Computed values

* (10-10)-oriented AlN whose outermost Al atoms each carry one NH2 and whose outermost N atoms each carry one H, Ti atom (in Cl3Ti; bonded to 3 Cl, and to 2 N of the surface) of the adsorbed product of the step N-H* + TiCl4 → N-TiCl3* + HCl, at a coverage of 1.08/nm²: r²SCAN+rVV10 (remark: the product may have lower forms) shortest bond length Ti-Cl 2.26 Å, longest bond length Ti-Cl 2.45 Å, shortest bond length Ti-N (to the surface) 1.70 Å, longest bond length Ti-N (to the surface) 2.25 Å, height above the adsorbate-free surface's top heavy atom 1.2 Å
* MgZn3Se4 in P-43m, C on Zn's site, an ordered alloy: DD-RSH-CAM emission width at 300 K (electron capture at charge +2) 0.50 eV
* amorphous indium gallium zinc oxide with an atomic ratio of In:Ga:Zn = 1:3:2, Ga atom (neighbours O at 1.85, 1.86, 1.88, 1.89 and 2.33 Å; nearest metal Ga at 2.89 Å), pristine, quenched model 8: LAK ΔSCF on r²SCAN geometries (remark: not checked against measurements; a learned potential made the glass) core-level Ga 2p binding-energy shift (relative to its element's mean in the defect-free film) -0.06 eV
* near-interface Ga vacancy, SiO2 on the polar faces of GaN, 3.9 Å into the GaN from interface 2, the N face, (000-1), of GaN against SiO2, at a site bonded to 4 N, Fermi level at the VBM of GaN, against α-Ga: HISS (remark: one site in one model; the defect moves or rebonds away from this site; a hybrid's energy for a metal is a doubtful reference; not checked against measurements) formation energy (charge +1) 7.44 eV
* cubic (zinc-blende) ZnS(110) with H2S adsorbed two-thirds molecularly and one-third dissociatively as SH and H, at one molecule per surface Zn site, band of the wag of SH2 bonded to Zn (mixed with the rock of SH2 bonded to Zn; the lower in wavenumber of 2 such; one mode per cell) at the reacting site after the step S-H* + HfCl4 → S-HfCl3* + HCl, cell covering 1.2 square nanometres: PBEsol (remark: not checked against measurements; the product may have lower forms) infrared intensity (per cell, field normal to the surface) 4.7 km/mol
* IrAl3 in P6_3/mmc, hexagonal, Na3As prototype, [0001] tensile loading, all other stresses zero: RPBE (remark: not checked against measurements) engineering tensile strain at the peak stress 13.8 %
* LaF3(0001) slab, ligand transfer F* + AlCl(CH3)2 → Cl* + AlF(CH3)2, which hands Cl to a top La atom (originally bonded to 9 F; already with 2 Cl in place of as many F), simulation cell with a 1.33 nm² cross-section parallel to the surface: HSE06-D3(BJ)//r²SCAN+rVV10 (remark: r2SCAN+rVV10 missed its lab check on barriers; a higher saddle may lie on the way; a lower path may exist; the saddle may be that of another motion) activation barrier (from the adsorbed state) 0.62 eV, transition-state energy (relative to the separated reactants) -1.34 eV, reverse barrier (from the adsorbed products) 1.08 eV
* fluorinated α-Al2O3(0001) with 10.2 F/nm², ligand transfer F* + Al(CH3)3 → CH3* + AlF(CH3)2, which hands CH3 to a top Al atom (originally bonded to 2 O and 2 F; already with 1 CH3 in place of as many F), simulation cell with a 1.37 nm² cross-section parallel to the surface: r²SCAN+rVV10 (remark: not checked against measurements; the starting surface has a lower form) adsorption energy before reaction (negative if bound) -1.40 eV
* cyclo[CCCH2CCHCHCHCH] adsorbed on Al/Cu-terminated θ-CuAl2(101): rev-vdW-DF2 net Bader charge on the adsorbate -2.00 e, work function change on adsorption (one adsorbate per 1.41 nm²) -0.41 eV, highest harmonic wavenumber of the adsorbate 3054 cm-1
* monoclinic zirconium oxide in P2_1/c, monoclinic, (Nb_Zr–V_O) defect complex, charge 0, spin 1/2, on the O site with 4 Zr at a mean 2.21 Å, about C1 symmetry, nucleus: Zr with 6 O at 2.04 to 2.25 Å, 3.46 Å from the atom with the most spin: DD-PBE0 on HSE06 geometries (remark: not checked against measurements) quadrupole coupling eQVzz/h of ⁹¹Zr -41.9 MHz
* gallium mononitride (GaN) in P6_3mc, hexagonal, ordered alloy with Sc on 1 of 6 Ga sites, B4 parent lattice, cell formula Ga5ScN6, cell symmetry P31m, total charge 0, shear plane (10-10), shear direction [-12-10], all other stresses zero: PBEsol (remark: not checked against measurements; earlier instabilities weren't tested) ideal shear strength (first peak of the true stress) 13.4 GPa, engineering shear strain at the peak stress 24.5 %, change in the ideal shear strength from the pure host's -30.1 %
* bare θ-TaN(0001), ending in Ta, ordered monolayer of the thiol C10H5F17S (R-SH → RS* + ½ H2, R = 1H,1H,2H,2H-perfluorodecyl): optB88-vdW on rev-vdW-DF2 geometries (remark: not checked against measurements; the uncoated surface has a lower, rebuilt form; a small difference, which magnifies errors) reaction energy per added molecule (on going from 2.69 to 3.36 per nm², negative if favourable) -3.9 eV, reaction energy per added molecule (on going from 3.36 to 3.84 per nm², negative if favourable) -4.5 eV